Computed values

CCSD(T)//ωB97X-D3(BJ) predicts that the gas-phase dissociative electron attachment e⁻ + OsMe2 → OsMe + CH3⁻ (remark: not checked against measurements) has a thermodynamic threshold energy at 0 K of 2.58 eV.
PBE0-D3(BJ)//ωB97X-D3(BJ) gives dissociative electron capture by gaseous GeHFCl$_{2}$ to give GeHCl$_{2}$⁻ and atomic fluorine (remark: not checked against measurements) a thermodynamic threshold energy at 0 K of 2.17 eV.
CCSD(T)//ωB97X-D3(BJ) predicts that gas-phase Co(SiH$_{3}$)⁺ production via e⁻ + Co(SiH$_{3}$)(CO) → Co(SiH$_{3}$)⁺ + CO + 2e⁻ (remark: not checked against measurements; a large triples correction) has a thermodynamic threshold energy at 0 K of 9.03 eV.
r²SCAN-D4//ωB97X-D3(BJ) predicts that the reaction H$_{2}$NCH$_{2}$CH$_{2}$NH$_{2}$(g) + e⁻ → NH$_{2}$CH$_{2}$CH$_{2}$(g) + NH$_{2}$⁻(g) (parent molecule: ethylenediamine) (remark: not checked against measurements) has a thermodynamic threshold energy at 0 K of 2.77 eV.
ωB97M-V//ωB97X-D3(BJ) predicts that the gas-phase ion-pair formation e⁻ + SiMe(NH2)3 → Si(NH2)3⁺ + CH3⁻ + e⁻ (remark: not checked against measurements) has a thermodynamic threshold energy at 0 K of 9.26 eV.
B2GP-PLYP-D3(BJ)//ωB97X-D3(BJ) predicts that dissociative electron capture by gaseous OsOF to give OsF⁻ and atomic oxygen (remark: not checked against measurements) has a thermodynamic threshold energy at 0 K of 4.57 eV.
PBE0-D3(BJ)//ωB97X-D3(BJ) gives dissociative electron attachment to gas-phase IrCl(PF$_{3}$) producing IrCl⁻ and PF$_{3}$ (remark: not checked against measurements; a ground state's spin is unsure) a thermodynamic threshold energy at 0 K of 0.71 eV.
CCSD(T)//ωB97X-D3(BJ) predicts that dissociative electron ionisation of isolated CoH(CO)$_{2}$ (products: CoH(CO), CO⁺, 2 e⁻) (remark: not checked against measurements) has a thermodynamic threshold energy at 0 K of 14.97 eV.
ωB97M-V//ωB97X-D3(BJ) predicts that the gas-phase ion-pair dissociation e⁻ + BrF$_{5}$ → BrF$_{4}$⁺ + F⁻ + e⁻ (remark: not checked against measurements) has a thermodynamic threshold energy at 0 K of 9.84 eV.
r²SCAN-D4//ωB97X-D3(BJ) gives Si(NiPr$_{2}$)(g) + e⁻ → Si(g) + NiPr$_{2}$⁻(g) (remark: not checked against measurements) a thermodynamic threshold energy at 0 K of 3.08 eV.
ωB97M-V//ωB97X-D3(BJ) predicts that dissociative electron ionisation of an isolated Mo(CO)2(N2) molecule into Mo(CO)2⁺, neutral N2 and 2 outgoing electrons (remark: not checked against measurements) has a thermodynamic threshold energy at 0 K of 7.75 eV.
PBE0-D3(BJ)//ωB97X-D3(BJ) predicts that the gas-phase dissociative ionization e⁻ + BMe(OH2) → BMe⁺ + H2O + 2 e⁻ (remark: not checked against measurements) has a thermodynamic threshold energy at 0 K of 8.76 eV.
r²SCAN-D4//ωB97X-D3(BJ) gives the gas-phase ion-pair dissociation e⁻ + C$_{2}$H$_{5}$Br → C$_{2}$H$_{5}$⁺ + Br⁻ + e⁻ (parent molecule: bromoethane) (remark: not checked against measurements) a thermodynamic threshold energy at 0 K of 7.78 eV.
ωB97M-V//ωB97X-D3(BJ) gives the gas-phase ion-pair formation e⁻ + Rh(cod) → Rh⁻ + cod⁺ + e⁻ (cod: 1,5-cyclooctadiene) (remark: not checked against measurements; an atom's spin-orbit lowering may be too small) a thermodynamic threshold energy at 0 K of 10.28 eV.
B2GP-PLYP-D3(BJ)//ωB97X-D3(BJ) gives the gas-phase dissociative ionization e⁻ + TeHPh → TePh⁺ + H + 2 e⁻ (remark: not checked against measurements) a thermodynamic threshold energy at 0 K of 10.44 eV.
ωB97M-V//ωB97X-D3(BJ) predicts that the gas-phase dissociative ionization e⁻ + AlH(NHMe) → Al(NHMe) + H⁺ + 2 e⁻ (remark: not checked against measurements) has a thermodynamic threshold energy at 0 K of 15.09 eV.